DFT results

crystal  symmetry  case  functional  remark  result
hexagonal La$_{2}$O$_{3}$  P-3m1, no. 164  La-site Zr paired with La-site Hf (Zr$_{\mathrm{La}}$–Hf$_{\mathrm{La}}$), charge +2, on the O site with 4 La at 2.37 to 2.45 Å, atom: Zr with 5 O at 2.01 to 2.16 Å, part of the defect  HSE06 ΔSCF on r2SCAN geometries  such values missed their lab check, which had only other elements  Zr 3d binding energy minus that of zirconium substituting for lanthanum in charge state +1 -0.07 eV
intermetallic CuAl$_{2}$  I4/mcm, no. 140  freestanding 1.12-nm-thick (101)-oriented thin film, 18 atomic layers, Al termination top and bottom, bulk-truncated d$_{12}$(Al–Cu) = 0.34 Å, ordered Cl adatoms (4.3 nm⁻²) on the top face only, 300 K, I ∥ [1-1-1], site-projected within atomic spheres  r2SCAN  -  layer-resolved ballistic conductance fraction (layer 18 from the top, Al plane) 3.7 %
amorphous indium gallium oxide with an atomic In:Ga ratio of 1:2  -  O atom (bonded to 3 Ga; 2.59 Å from the defect) at interstitial H (charge -1; as H on metal; nearest metals Ga at 1.8 Å, In at 2.0 Å, In at 2.7 Å, Ga at 3.2 Å and In at 3.4 Å)  HSE06 on r2SCAN geometries  such values missed their lab check; a learned potential made the glass; usually not the lowest form at this charge  ¹⁷O quadrupolar coupling constant C_Q 4.62 MHz
gas-phase reaction Ru(C2H5)Cp(CO)2 + Si(NH2)4 → Ru(C2H5)(NH2)(CO)2 + Si(NH2)3(cyclo[CHCHCHCHCH])  -  second reactant: a molecular model of an amino group; surface modeled: silicon nitride  ωB97X-D3(BJ)  another of the model's groups binds in the highest saddle, which may lie too low  molar entropy of the transition structure for elementary step 1 of 2 on the singlet PES relative to the separated reactants (298 K, 1 bar) -219.3 J/(mol K); zero-point vibrational energy (ZPVE) of the transition state relative to the separated reactants for singlet step 1 of 2 14.4 kJ mol⁻¹
reaction HCl* → Cl* + H* on Al/Cu-terminated η2-CuAl(001) (axes b < c < a)  -  -  harmonic transition-state theory on rev-vdW-DF2  this method missed its lab check on barriers  log10(k$_{f}$/s⁻¹) at 200 °C 12.4; log10(k$_{f}$/s⁻¹) at 300 °C 12.3; log10(k$_{f}$/s⁻¹) at 400 °C 12.3; log10 k$_{b}$ (s⁻¹ per site, unit coverages) at 300 °C -1.6; log10 of the reaction probability per gas-surface collision at 300 °C -0.1
Al(N(CH$_{3}$)$_{2}$)2 on the Al termination of NiAl(100)  -  -  r2SCAN+rVV10//rev-vdW-DF2  the same calculation in rev-vdW-DF2 missed its lab check  formation energy taking Al(s), CH$_{4}$(g), NH$_{3}$(g) and H$_{2}$(g) as the reference states 1.15 eV
amorphous gallium zinc oxide with an atomic Ga:Zn ratio of 1:5  -  O atom (bonded to 4 Zn; 3.08 Å from the defect) at an O vacancy holding one H (charge +1; as H on metal; the missing O was bonded to 1 Ga and 2 Zn; nearest metals Zn at 1.7 Å, Zn at 1.9 Å, Ga at 2.4 Å, Zn at 2.8 Å and Zn at 2.8 Å)  r2SCAN  such values missed their lab check; a learned potential made the glass  ¹⁷O quadrupolar coupling constant C_Q -1.66 MHz; quadrupolar asymmetry parameter η$_{Q}$ 0.75
Ge at the Mo/β-Si$_{3}$N$_{4}$ coincidence phase boundary, (110) plane of Mo against (0001) plane of β-Si$_{3}$N$_{4}$  -  most compressed Mo site, solute density 1/1.05 nm⁻², coincidence cell 15:2, twist 19.5°, ε(Si$_{3}$N$_{4}$) = 3.6%, 1.5%  r2SCAN  not checked against measurements; an idealized interface, with no sites tried inside the Si3N4  solute segregation energy, referenced to a substitutional site in bulk Mo (negative values favour segregation) 0.83 eV
Co-decorated Σ9 (114)[1-10] symmetric tilt grain boundary in fcc Ir  -  substituted for Ir, areal solute concentration 0.8 atoms/nm²  r2SCAN  a lower structure may exist; the functionals differ on the solute's moment  Co dopant magnetic moment 1.85 μB
conversion of adsorbed CH$_{2}$ and adsorbed oxygen into adsorbed CH and adsorbed OH on Rh(100)  -  -  rev-vdW-DF2  not checked against measurements  reaction energy at infinite separation of the adsorbed species -0.80 eV
OH/Si(111) at 1 ML coverage (one OH atop each surface Si)  -  band of the O-H stretch of weakly hydrogen-bonded OH bonded to Si (one mode per cell) at the reacting site after the step O-H* + HfCl4 → O-HfCl3* + HCl, cell covering 1.2 square nanometres  PBEsol  not checked against measurements; an idealized termination; the product may have lower forms  per-cell infrared absorption intensity for light polarized normal to the surface 170 km/mol
gas-phase ligand exchange Pt(MeCp)(CH3)3 + SiH(CH3)3 → PtH(MeCp)(CH3)2 + Si(CH3)4  -  -  transition-state theory with Eckart tunneling on ωB97M-V//ωB97X-D3(BJ)  not checked against measurements; part of the path wasn't followed, so the barrier may be higher; a far lower saddle may exist; another path may be far faster  log10 k at 100 °C (high-pressure limit, k in cm³ molecule⁻¹ s⁻¹) -41.9; log10 k at 200 °C (high-pressure limit, k in cm³ molecule⁻¹ s⁻¹) -36.5; log10 k at 300 °C (high-pressure limit, k in cm³ molecule⁻¹ s⁻¹) -32.9; log10 k at 400 °C (high-pressure limit, k in cm³ molecule⁻¹ s⁻¹) -30.4
hafnon (HfSiO$_{4}$)  -  Si-site vacancy paired with Hf-site Ti (V$_{\mathrm{Si}}$–Ti$_{\mathrm{Hf}}$), charge -3, spin 1/2, about Cs symmetry, nucleus: Hf with 8 O at 2.05 to 2.27 Å, 2.05 Å from the atom with the most spin  DD-PBE0 on HSE06 geometries  -  net unpaired spin inside the atomic Voronoi polyhedron -0.005 electrons
rutile SnO$_{2}$  -  Sn-site Mn (Mn$_{\mathrm{Sn}}$), total magnetic moment 4 μB for q = +1 and 3 μB for q = 0  HISS  -  ΔQ (+1/0) 3.07 amu^½ Å; largest single-atom relaxation between charge states +1 and 0 0.18 Å
the gas-phase reaction Hf(CH3O)3Cp + SiH(OSiH3)3 → Hf(Si(OSiH3)3)(CH3O)3 + CpH  -  second reactant: a molecular model of a hydride; surface modeled: silica  ωB97X-D3(BJ)  -  molar reaction entropy Δ$_{r}$S at T = 298 K and p = 1 bar 6.8 J/(mol K); zero-point vibrational energy contribution to the heat of reaction 1.5 kJ mol⁻¹
m-ZrO$_{2}$  -  Zr-site Si paired with Zr-site Hf (Si$_{\mathrm{Zr}}$–Hf$_{\mathrm{Zr}}$), charge -1, spin 1/2, about C1 symmetry, nucleus: Zr with 7 O at 2.03 to 2.31 Å, 2.93 Å from the atom with the most spin  DD-PBE0 on HSE06 geometries  the isotropic part lacks core polarization  ⁹¹Zr anisotropic hyperfine coupling constant b (A∥ = a + 2b) -0.65 MHz